rev-vdW-DF2 gives W(CO)6 adsorbed on bare Ni(111) (coverage 1.20 per nm², intact) (remark: at best metastable, as a reacted form is lower in r2SCAN+rVV10) a shortest bond from adsorbate C to surface Ni of 1.82 Å.